Within PBEsol+D3(BJ), GaAlSSe₂ (Imm2, orthorhombic) (1/1 superlattice) (remark: doubtful: it includes the strain energy of another functional's geometry) is found to have a ΔHf of -0.69 eV/atom.
Within r²SCAN+rVV10, CuFeSr₂O₄ (C2/m, monoclinic) (2/2 superlattice) (remark: not the ground state; doubtful: it includes the strain energy of another functional's geometry) is found to have a ΔHf of -2.14 eV/atom.
Within PBEsol, InScAg₂S₄ (P222₁, orthorhombic) (2/2 superlattice) is found to have a direction-averaged hole mass mh (harmonic mean) of 1.793 mₑ.
Within r2SCAN, Au₂TiSc (P2/m, monoclinic) (2/2 superlattice) is found to have a ΔHf of -0.66 eV/atom.
CoFeLa₄Ba₂ (R3m, rhombohedral) (1/1 superlattice) was studied in PBEsol, where its ΔHf equals 0.07 eV/atom.
Al₂Ga₆SrBa (P4mm, tetragonal) (1/1 superlattice) was studied in r2SCAN, where its atomic volume equals 22.0 Å^3/atom.
Within PBEsol, MgZnO2 (P3m1) (1 + 1 superlattice) is found to have an atomic volume of 11.8 Å^3/atom.
Within r²SCAN+rVV10, SnAg₂AsS₄ (P1, triclinic) is found to have a density of states within about 0.4 eV of the Fermi energy of 0.366 states/eV per atom.
Within PBEsol+DMFT, SrCaNb2O6 (P4/mmm) (2 + 2 superlattice) is found to have a calculated electronic band gap of 0.00 eV.
zinc carbodiimide (R3̄m, rhombohedral) was studied in HSE06, where its me* equals 0.62 mₑ.
Rh3Sn (Pm-3m) was studied in r2SCAN, where its atomic volume equals 15.2 Å^3/atom.
MgZnY₂ (P4/mmm, tetragonal) was studied in HSE06, where its density of states within about 0.4 eV of the Fermi energy equals 0.694 states/eV per atom.
Within r2SCAN, A15 Nb₃Te is found to have a ΔHf of -0.24 eV/atom.
Within PET-OMAD-S (machine-learned potential), Nb₂HfN (P4/nmm, tetragonal) is found to have a bulk modulus of 181 GPa.
Within HSE06, tantalum monoarsenide (Pnma, orthorhombic) is found to have an atomic volume of 17.6 Å^3/atom.
Within PET-OMat-S (machine-learned potential), Ag2ZnGeTe4 (I-4) is found to have a bulk modulus of 40 GPa.
Within PET-OMat-S (machine-learned potential), MnWTi (I4mm, tetragonal) is found to have a ΔHf of -0.17 eV/atom.
Al₂AsP (P6̄m2, hexagonal) (1/1 superlattice) was studied in LDA, where its bulk modulus equals 103 GPa.
Within PBEsol, Pd2TeSeS2 (P21) (4 + 4 superlattice) is found to have an atomic volume of 21.1 Å^3/atom.
Within HSE06, a 2D sheet of ZnSnS₂ (remark: doubtful) is found to have an ionization potential (IP) of 4.53 eV.
Within HSE06, SnPt₄U (F4̄3m, cubic) is found to have a density of states within about 0.4 eV of the Fermi energy of 0.710 states/eV per atom, a spin polarization P close to the Fermi level of 67.22 % and a largest local magnetic moment (spin contribution) of 2.168 Bohr magnetons.
W₃Mo₃Nb₂Ta₄ (R3̄m, rhombohedral) (2/2 superlattice) was studied in r2SCAN, where its ΔHf equals 0.04 eV/atom.
Ba2ZrTiO6 (P4/mmm) (1 + 1 superlattice) was studied in MS-PBEl (remark: doubtful), where its direction-averaged hole mass mh (harmonic mean) equals 1.288 mₑ.
Cu₂ScLaCa₂Se₆ (P1̄, triclinic) (2/2 superlattice) was studied in PET-OMat-S (machine-learned potential), where its ΔHf equals -1.45 eV/atom.
Within PBEsol, Ti2Fe2Ni2GaAl (P-4m2) is found to have a ΔHf of -0.52 eV/atom.
Within r²SCAN-L, TiFe2Ga (P4/mmm) (remark: doubtful) is found to have a spin polarization P close to the Fermi level of -37.76 %.
Zn₃CuTi₂ (R3̄m, rhombohedral) was studied in LDA, where its net magnetization equals 0.38 Bohr magnetons per atom.
KRbH₂S₂O₆ (P1, triclinic) (1/1 superlattice) was studied in PBEsol, where its me* equals 1.41 mₑ.
Zn₂SSe (I4̄2d, tetragonal) was studied in HSE06, where its ΔHf equals -0.90 eV/atom.
Ba₂H₂O₂BrCl (P3m1, trigonal) (2/2 superlattice) was studied in HSE06, where its me* equals 0.40 mₑ.
Within PBEsol, GaAlFe₆ (Pmmm, orthorhombic) (3/3 superlattice) is found to have an avg. distance from Al to its 8 NNs of 2.452 Å.
PbZrBa₂O₆ (C2/m, monoclinic) was studied in r2SCAN, where its ΔHf equals -2.81 eV/atom.